Computed values

formula  symmetry  theory  Debye temperature ΘD from the average sound velocity [K]
Au₂SiBi₂  #11  PET-OMAD-S (machine-learned potential)  95.89
Cu₂B₂STe₃  #5  PET-MAD-S 1.6 (machine-learned potential)  334.1